r2SCAN+rVV10 gives a rhombohedral BiAl3In2Sb4(11-20) slab [R3m] a valence band maximum below the vacuum level of 4.95 eV.
r2SCAN+rVV10 predicts that a rhombohedral ZnCdS2(11-20) slab [R3m] has a valence band maximum below the vacuum level of 6.22 eV.
r2SCAN+rVV10 predicts that a tetragonal AcKS2(001) slab [P4/mmm] has a valence band maximum below the vacuum level of 2.31 eV.
DFT-r2SCAN predicts that a cubic Sn3As3P(100) slab [I213] has a valence band maximum below the vacuum level of 5.03 eV.
DFT-r2SCAN gives a triclinic Ti4O5N2(10-2) slab [P-1] a valence band maximum below the vacuum level of 6.91 eV.
DFT-r2SCAN predicts that an orthorhombic ScLaO3(100) slab has a valence band maximum below the vacuum level of 5.81 eV.
r2SCAN+rVV10 gives an orthorhombic Al2InSb3(100) slab [Amm2] a valence band maximum below the vacuum level of 5.04 eV.
DFT-r2SCAN gives a tetragonal NbSiO4(100) slab [I41/amd] a valence band maximum below the vacuum level of 4.29 eV.
DFT-r2SCAN predicts that a rhombohedral CrGaO3(11-20) slab [R3c] has a valence band maximum below the vacuum level of 5.63 eV.
DFT-r2SCAN predicts that a triclinic Sc2LaBaTlSe2S4(10-1) slab [P-1] has a valence band maximum below the vacuum level of 4.47 eV.
r2SCAN+rVV10 gives a monoclinic TiZrMnK6O4F8(010) slab [C2/m] a valence band maximum below the vacuum level of 2.86 eV.
r2SCAN+rVV10 gives a tetragonal BaO2(001) slab [I4/mmm] a valence band maximum below the vacuum level of 4.64 eV.